First-principles data

Within rev-vdW-DF2, the reaction Ru(acac)3(g) + 9 HCOOH(g) → Ru(s) + 24 CO(g) + 39/2 H2(g) (acac: acetylacetonate) (remark: this method missed its lab check, putting depositions too far uphill) is found to have a ΔE_rxn (electronic) of 31.27 eV, a Gibbs free energy change at 200 °C for gaseous reactants and products each at 1 bar of 3.59 eV, a Gibbs free energy change at 300 °C for gaseous reactants and products each at 1 bar of -1.07 eV and a Gibbs free energy change at 400 °C for gaseous reactants and products each at 1 bar of -5.76 eV.